Computed values

Al6AuNiPt2 (P3m1) by optPBE-vdW → volume 16.2 Å³/atom
PtSSb (P213), at 6 GPa by PBEsol (remark: doubtful) → refractive index at 589 nm 3.638, extinction coefficient at 589 nm 1.770, refractive index at 193 nm 1.843
OSc4Zr (C2/c) by r2SCAN → computed band gap 0.00 eV
CoSc2O (R-3m), -1% uniaxial strain along [0001] by r2SCAN+rVV10 → volume 13.4 Å³/atom
C5H6O2 (P21/c), at 1.5 GPa by r2SCAN+D3(BJ) (remark: doubtful: two programs disagree under rVV10) → change in volume -8.722 %
F5OV2 (C2) by BEEF-vdW → computed band gap 0.00 eV
TiV5W2 (I4/mmm) by PBEsol (remark: without LO-TO splitting) → top optical phonon 283 cm-1
YMnGe2 (Cmcm) by PBEsol (remark: not the ground state) → longitudinal speed of sound in a polycrystal 4.555 km/s, transverse speed of sound in a polycrystal 2.066 km/s, elastic Debye temperature 262.8 K